DFT results

monoclinic LiO<sub>2</sub> (lithium superoxide) (P2<sub>1</sub>/c) | r2SCAN meta-GGA | magnetisation 0.37 T | spin polarisation at Fermi level -100 %
Na3Ca2NpS6 (C2/m) | r2SCAN meta-GGA | magnetisation 0.085 T
hexagonal GdRh<sub>5</sub> (P6/mmm) | r2SCAN meta-GGA | magnetisation 0.80 T | spin polarisation at Fermi level 5 %
Ca4Mn3SbO12 (P-1) | r2SCAN+U | magnetisation 0.53 T | spin polarisation at Fermi level 100 %